Calculated properties

Formula, Space group, Theory, ΔEf [eV atom⁻¹]
Zn7Al, Fm-3m, PET-OMAD-S (machine-learned potential), 0.0